According to r²SCAN, Pt3TlAs [P4mm] has a room-temperature resistivity of 19.0 uOhm cm.

At the r²SCAN level, SrBeSi [P-6m2] shows a room-temperature resistivity of 53.2 uOhm cm.